Calculated properties

LiZnInS3 [R3m] | r²SCAN | formation energy: -1.04 eV per atom
cesium barium oxide CsBa4O4 [Cmcm] | r2SCAN+rVV10 | formation energy: -2.43 eV per atom
titanium aluminum lead nitride Ti8Al2Pb3N4 [Pm] | r²SCAN | formation energy: -1.03 eV per atom
LiAlSi2As4 [P-42c] | r²SCAN | formation energy: -0.35 eV per atom
zinc orthoperiodate [R3] | r²SCAN | formation energy: -0.98 eV per atom
Ba4La2Cu4Ta2O17 [P4/mmm] | r²SCAN | formation energy: -2.58 eV per atom
gold titanium nitride AuTi4N3 [P6_3/mmc] | r²SCAN | formation energy: -1.59 eV per atom
Dy4O5Se [P-3m1] | r²SCAN | formation energy: -3.65 eV per atom
CdBiO2Br [P4mm] | r2SCAN+rVV10 | formation energy: -1.28 eV per atom
tantalum molybdenum nitride TaMoN2 [P3m1] | r²SCAN | formation energy: -0.90 eV per atom
thallium tantalum telluride Tl3TaTe4 [Pnma] | r2SCAN+rVV10 | formation energy: -0.33 eV per atom
Ca7BeZn16Sb16 [P3m1] | HSEsol | formation energy: -0.45 eV per atom